## hexagonal ZnTi2VN2 (space group P6_3/mmc)
DFT-PBEsol results
phonon-limited resistivity along the most conductive direction at 300 K: 79.04 μΩ-cm
ratio of the largest to the smallest principal resistivity: 1.01
ρph(77 K) from Ziman's resistivity formula: 10.11 μΩ-cm
temperature coefficient of the phonon-limited resistivity at 300 K: 0.401 % per K
electron momentum relaxation time at 300 K (Drude model): 5.8 fs
unscreened plasma energy ħω_p calculated with the PBEsol functional: 3.25 eV

## hexagonal InZr3N2 (space group P6_3/mmc)
DFT-PBEsol results
phonon-limited resistivity along the most conductive direction at 300 K: 94.20 μΩ-cm
ratio of the largest to the smallest principal resistivity: 1.05
ρph(77 K) from Ziman's resistivity formula: 9.80 μΩ-cm
temperature coefficient of the phonon-limited resistivity at 300 K: 0.421 % per K
electron momentum relaxation time at 300 K (Drude model): 7.7 fs
unscreened plasma energy ħω_p calculated with the PBEsol functional: 2.57 eV

## Fe6BP (space group P21/m)
DFT-PBEsol results
phonon-limited resistivity along the most conductive direction at 300 K: 58.37 μΩ-cm
mean spin polarisation of the phonon-limited current: 75 %
magnitude of the average transport spin polarization (electron–phonon scattering only): 75 %
largest phonon-limited transport spin polarisation along any direction: 86 %

## hexagonal Ti5Ge3 (space group P6_3/mcm)
DFT-r2SCAN results
phonon-limited resistivity along the most conductive direction at 300 K: 37.44 μΩ-cm

## trigonal Pt2HgPo3 (space group P-3m1)
DFT-r2SCAN results
phonon-limited resistivity along the most conductive direction at 300 K: 68.00 μΩ-cm

## MgRu2Si2 (space group I4/mmm)
DFT-r2SCAN results
phonon-limited resistivity along the most conductive direction at 300 K: 12.28 μΩ-cm

## orthorhombic Pr2GeAs (space group Cmcm)
DFT-r2SCAN results
phonon-limited resistivity along the most conductive direction at 300 K: 49.17 μΩ-cm

## hexagonal SrCu (space group P6_3/mmc)
DFT-PBEsol results
phonon-limited resistivity along the most conductive direction at 300 K: 10.83 μΩ-cm
ratio of the largest to the smallest principal resistivity: 1.28
ρph(77 K) from Ziman's resistivity formula: 2.48 μΩ-cm
temperature coefficient of the phonon-limited resistivity at 300 K: 0.348 % per K
electron momentum relaxation time at 300 K (Drude model): 27.9 fs
unscreened plasma energy ħω_p calculated with the PBEsol functional: 3.72 eV

## rhombohedral YB (space group R-3m)
DFT-r2SCAN results
phonon-limited resistivity along the most conductive direction at 300 K: 37.78 μΩ-cm

## RuZn5 (space group Immm)
DFT-r2SCAN results
phonon-limited resistivity along the most conductive direction at 300 K: 14.67 μΩ-cm

## CrB-type NbB
DFT-r2SCAN results
phonon-limited resistivity along the most conductive direction at 300 K: 8.34 μΩ-cm

## monoclinic Zr4CN3 (space group C2/m)
DFT-r2SCAN results
phonon-limited resistivity along the most conductive direction at 300 K: 13.27 μΩ-cm
ratio of the largest to the smallest principal resistivity: 1.23
ρph(77 K) from Ziman's formula with r2SCAN: 1.10 μΩ-cm
phonon-limited temperature coefficient of resistivity α (r2SCAN, 300 K): 0.450 % per K
Drude momentum relaxation time at T = 300 K calculated with r²SCAN: 6.7 fs
Drude plasma frequency calculated with r2SCAN: 7.11 eV

## rhombohedral ordered Hf0.5Zr0.5N (space group R-3m)
DFT-PBEsol results
phonon-limited resistivity along the most conductive direction at 300 K: 12.06 μΩ-cm
ratio of the largest to the smallest principal resistivity: 1.18
ρph(77 K) from Ziman's resistivity formula: 1.29 μΩ-cm
temperature coefficient of the phonon-limited resistivity at 300 K: 0.427 % per K
electron momentum relaxation time at 300 K (Drude model): 5.7 fs
unscreened plasma energy ħω_p calculated with the PBEsol functional: 8.23 eV

## ScZr2N3 (space group P-3m1)
DFT-r2SCAN results
phonon-limited resistivity along the most conductive direction at 300 K: 15.54 μΩ-cm

## YCoSi2 (space group Cmcm)
DFT-PBEsol results
phonon-limited resistivity along the most conductive direction at 300 K: 15.76 μΩ-cm
ratio of the largest to the smallest principal resistivity: 4.62
ρph(77 K) from Ziman's resistivity formula: 3.36 μΩ-cm
temperature coefficient of the phonon-limited resistivity at 300 K: 0.377 % per K
electron momentum relaxation time at 300 K (Drude model): 9.5 fs
unscreened plasma energy ħω_p calculated with the PBEsol functional: 4.63 eV

## cubic Co3CuN (space group Pm-3m)
DFT-PBEsol results
phonon-limited resistivity along the most conductive direction at 300 K: 46.90 μΩ-cm
mean spin polarisation of the phonon-limited current: 52 %
magnitude of the average transport spin polarization (electron–phonon scattering only): 52 %
largest phonon-limited transport spin polarisation along any direction: 52 %

## Sc3As2Se (space group Pmmn), spin-orbit: if heavy
DFT-r2SCAN results
phonon-limited resistivity along the most conductive direction at 300 K: 19.07 μΩ-cm
ratio of the largest to the smallest principal resistivity: 1.39
phonon-limited resistivity at 77 K from the Ziman formula (r2SCAN, including any spin-orbit correction): 2.58 μΩ-cm
r2SCAN phonon-limited temperature coefficient of resistivity α at 300 K with any correction for spin-orbit coupling: 0.379 % per K
r2SCAN Drude scattering time τ of electrons at 300 K, including any SOC correction: 15.1 fs
r2SCAN plasma energy including any spin-orbit correction: 3.80 eV

## hexagonal WRu3 (space group P6_3/mmc)
DFT-PBEsol results
phonon-limited resistivity along the most conductive direction at 300 K: 15.08 μΩ-cm
ratio of the largest to the smallest principal resistivity: 2.07
ρph(77 K) from Ziman's resistivity formula: 3.14 μΩ-cm
temperature coefficient of the phonon-limited resistivity at 300 K: 0.368 % per K
electron momentum relaxation time at 300 K (Drude model): 6.4 fs
unscreened plasma energy ħω_p calculated with the PBEsol functional: 5.75 eV

## Ti2GeC MAX phase (space group P6_3/mmc)
DFT-r2SCAN results
phonon-limited resistivity along the most conductive direction at 300 K: 16.76 μΩ-cm

## orthorhombic Ti6Ge5 (space group Ibam)
DFT-r2SCAN results
phonon-limited resistivity along the most conductive direction at 300 K: 92.23 μΩ-cm

## rhombohedral In3Se4 (space group R-3m)
DFT-PBEsol results
phonon-limited resistivity along the most conductive direction at 300 K: 40.99 μΩ-cm
ratio of the largest to the smallest principal resistivity: 4.52
ρph(77 K) from Ziman's resistivity formula: 11.81 μΩ-cm
temperature coefficient of the phonon-limited resistivity at 300 K: 0.343 % per K
electron momentum relaxation time at 300 K (Drude model): 7.6 fs
unscreened plasma energy ħω_p calculated with the PBEsol functional: 3.41 eV

## monoclinic La2Rh2Ge (space group C2/c)
DFT-PBEsol results
phonon-limited resistivity along the most conductive direction at 300 K: 108.44 μΩ-cm
ratio of the largest to the smallest principal resistivity: 1.65
ρph(77 K) from Ziman's resistivity formula: 30.43 μΩ-cm
temperature coefficient of the phonon-limited resistivity at 300 K: 0.343 % per K
electron momentum relaxation time at 300 K (Drude model): 4.8 fs
unscreened plasma energy ħω_p calculated with the PBEsol functional: 2.69 eV

## tetragonal Sc2PdCu2 (space group I4/mmm)
DFT-PBEsol results
phonon-limited resistivity along the most conductive direction at 300 K: 11.61 μΩ-cm
ratio of the largest to the smallest principal resistivity: 2.37
ρph(77 K) from Ziman's resistivity formula: 2.44 μΩ-cm
temperature coefficient of the phonon-limited resistivity at 300 K: 0.359 % per K
electron momentum relaxation time at 300 K (Drude model): 18.2 fs
unscreened plasma energy ħω_p calculated with the PBEsol functional: 4.32 eV

## orthorhombic La3B2N4 (space group Immm)
DFT-r2SCAN results
phonon-limited resistivity along the most conductive direction at 300 K: 20.08 μΩ-cm

## hexagonal Ca2PdGe3 (space group P6/mmm)
DFT-PBEsol results
phonon-limited resistivity along the most conductive direction at 300 K: 26.61 μΩ-cm
ratio of the largest to the smallest principal resistivity: 1.39
ρph(77 K) from Ziman's resistivity formula: 6.09 μΩ-cm
temperature coefficient of the phonon-limited resistivity at 300 K: 0.353 % per K
electron momentum relaxation time at 300 K (Drude model): 13.3 fs
unscreened plasma energy ħω_p calculated with the PBEsol functional: 3.35 eV

## monoclinic Mo3Al2Si4 (space group C2)
DFT-r2SCAN results
phonon-limited resistivity along the most conductive direction at 300 K: 32.32 μΩ-cm

## tetragonal Y5GeS4 (space group I4/m)
DFT-r2SCAN results
phonon-limited resistivity along the most conductive direction at 300 K: 21.10 μΩ-cm

## rhombohedral Zr5Al2C3 (space group R-3m)
DFT-PBEsol results
phonon-limited resistivity along the most conductive direction at 300 K: 17.62 μΩ-cm
ratio of the largest to the smallest principal resistivity: 7.56
ρph(77 K) from Ziman's resistivity formula: 3.37 μΩ-cm
temperature coefficient of the phonon-limited resistivity at 300 K: 0.391 % per K
electron momentum relaxation time at 300 K (Drude model): 16.9 fs
unscreened plasma energy ħω_p calculated with the PBEsol functional: 3.41 eV

## monoclinic ordered Zr0.5Ti0.5Te2 (space group P2/m)
DFT-PBEsol results
phonon-limited resistivity along the most conductive direction at 300 K: 40.69 μΩ-cm
ratio of the largest to the smallest principal resistivity: 2.06
ρph(77 K) from Ziman's resistivity formula: 8.53 μΩ-cm
temperature coefficient of the phonon-limited resistivity at 300 K: 0.355 % per K
electron momentum relaxation time at 300 K (Drude model): 9.6 fs
unscreened plasma energy ħω_p calculated with the PBEsol functional: 3.22 eV

## orthorhombic Tb3MgCd2 (space group Cmmm)
DFT-r2SCAN results
phonon-limited resistivity along the most conductive direction at 300 K: 60.24 μΩ-cm

## hexagonal Cu5Ge (space group P-62m), spin-orbit: if heavy
DFT-r2SCAN results
phonon-limited resistivity along the most conductive direction at 300 K: 5.40 μΩ-cm
ratio of the largest to the smallest principal resistivity: 1.63
phonon-limited resistivity at 77 K from the Ziman formula (r2SCAN, including any spin-orbit correction): 1.22 μΩ-cm
r2SCAN phonon-limited temperature coefficient of resistivity α at 300 K with any correction for spin-orbit coupling: 0.356 % per K
r2SCAN Drude scattering time τ of electrons at 300 K, including any SOC correction: 12.8 fs
r2SCAN plasma energy including any spin-orbit correction: 7.27 eV

## tetragonal Ti3Ru4Si (space group P4/mmm)
DFT-PBEsol results
phonon-limited resistivity along the most conductive direction at 300 K: 13.63 μΩ-cm
ratio of the largest to the smallest principal resistivity: 1.32
ρph(77 K) from Ziman's resistivity formula: 1.24 μΩ-cm
temperature coefficient of the phonon-limited resistivity at 300 K: 0.405 % per K
electron momentum relaxation time at 300 K (Drude model): 50.3 fs
unscreened plasma energy ħω_p calculated with the PBEsol functional: 2.56 eV